With PBE+D3(BJ), we obtain for an isolated sheet of GaSe (bilayer, 180° twist, Se on top of Se) a computed minimum vertical band gap of 1.741 eV.
Calculations on an isolated sheet of GaS (parallel bilayer, S-on-Ga stacking) with PBE+D3(BJ) yield a computed minimum vertical band gap of 2.157 eV.